rev-vdW-DF2 gives the reaction Ti(C6H6)2(g) + 2 SiHCl3(g) → TiSi(s) + 2 C6H6(g) + SiCl4(g) + 2 HCl(g) (remark: this method missed its lab check, putting depositions too far uphill) an electronic reaction energy of 0.04 eV, a reaction free energy with each gas at 1 bar (200 °C) of -1.12 eV, a reaction free energy with each gas at 1 bar (300 °C) of -1.35 eV and a reaction free energy with each gas at 1 bar (400 °C) of -1.59 eV.
RPBE//rev-vdW-DF2 predicts that the reaction Sc(Me-amd)Cp2(g) + 27/5 Al(CH3CH(CH2)CH3)3(g) → Al3Sc(s) + 12/5 AlCp(g) + 81/5 CH3C(CH2)CH3(g) + 2 HCN(g) + 53/5 H2(g) (Me-amd: N,N'-dimethylacetamidinate) (remark: this method missed its lab check, putting depositions too far uphill) has an electronic reaction energy of 14.33 eV, a reaction free energy with each gas at 1 bar (200 °C) of -5.95 eV, a reaction free energy with each gas at 1 bar (300 °C) of -9.52 eV and a reaction free energy with each gas at 1 bar (400 °C) of -13.10 eV.
RPBE//rev-vdW-DF2 predicts that the reaction CoCp(CO)2(g) + 1/2 CH3CH(CH3)OH(g) → Co(s) + CpH(g) + 1/2 CH3C(CH3)O(g) + 2 CO(g) (remark: this method missed its lab check, putting depositions too far uphill) has an electronic reaction energy of 1.78 eV, a reaction free energy with each gas at 1 bar (200 °C) of 0.15 eV, a reaction free energy with each gas at 1 bar (300 °C) of -0.15 eV and a reaction free energy with each gas at 1 bar (400 °C) of -0.45 eV.
rev-vdW-DF2 gives the reaction Pt(CH3)3Cp(g) + 2 HCHO(g) → Pt(s) + 4 C2H2(g) + 2 CO(g) + 5 H2(g) (remark: this method missed its lab check, putting depositions too far uphill) an electronic reaction energy of 9.50 eV, a reaction free energy with each gas at 1 bar (200 °C) of 3.08 eV, a reaction free energy with each gas at 1 bar (300 °C) of 2.00 eV and a reaction free energy with each gas at 1 bar (400 °C) of 0.91 eV.